amorphous HfO2 with 6.7 OH per nm², reaction C2H5S* + H2O → EtSH + OH* at a full inhibitor layer of ethanethiol (bound by EtSH + OH* → C2H5S* + H2O; 3.3 per nm²), 1.19 nm² cell / HSE06-D3(BJ)//r2SCAN+rVV10 (remark: r2SCAN+rVV10 missed its lab check on layers' densities and losses; one patch of a glass that a learned potential made; the reference surface relaxed to a lower form) / reaction energy (from the separated reactants to the adsorbed products): -0.47 eV / reaction energy (from the separated reactants to the separated products): 0.33 eV / desorption energy of the gaseous product: 0.81 eV